DFT results

According to DD-r²SCAN, the complex formed by a Ca-for-Al substitution and the H interstitial in α-Al2O3 (ground-state structure at each charge state q) (remark: not checked against measurements) has a lowest principal elastic dipole moment at charge 0 (positive sign: defect expands the lattice) of 21.0 eV, a P_2 (q = 0), elastic dipole tensor eigenvalue with P_1 ≤ P_2 ≤ P_3 (positive for expansion) of 25.7 eV and an elastic dipole tensor, max. principal value (q = 0, > 0 for expansion) of 29.3 eV. At the HSE06 level, an Ag-for-Hf substitution in HfO4Zr (Pc) (polar orthorhombic phase, Hf and Zr in alternate (001) planes, charge 0, spin 1/2, about C1 symmetry, nucleus: O with 2 Zr at 2.09 to 2.10 Å, 1 O at 2.20 Å, 1 Ag at 2.53 Å and 1 Hf at 2.69 Å, with the most spin) shows an oxygen-17 hyperfine interaction tensor eigenvalue closest to zero of 48.3 MHz, a ¹⁷O A-tensor eigenvalue of intermediate magnitude of 49.5 MHz, an oxygen-17 hyperfine interaction tensor eigenvalue farthest from zero of -228 MHz and a core spin-polarisation contribution to A_iso(¹⁷O) of 80.0 MHz. At the PBEsol ΔSCF on r²SCAN+rVV10 geometries level, a surface Al atom (bonded to 3 N, and to N of the adsorbate; level with the adsorbate-free surface's top heavy atom; one of 2 alike) beside reacted HfCp(NMe2)3 (split into C9H17HfN2 (on Al and N) and C2H6N (on Al)) on clean AlN(10-10) (surface coverage 0.59 nm⁻²) (remark: its lab check passed, but had no case like this; its calibration, in a metal, may not carry over; other products may be lower) shows an Al 2p3/2 binding energy (referenced to the vacuum level of the adsorbate-free surface, calibrated to one measured line) of 78.06 eV. At the rev-vdW-DF2//r²SCAN+rVV10 level, MoO2Cl2 on a 2×2 InP(100) surface terminated in P dimers, one H per dimer (non-dissociative adsorption, θ = 0.72 nm⁻²) (remark: not checked against measurements) shows an adsorption energy E_ads (negative = exothermic) of -0.99 eV.